{"formula": "monoclinic Mg-Y-Lu-Co compound Mg3Y2Lu2Co2", "sg": "C2/m, #12", "case": "ordered C2/m structure with 75% unlike-atom pairs", "xc": "PET-OMat-S (machine-learned potential)", "formation energy from the elements [eV/atom]": -0.17}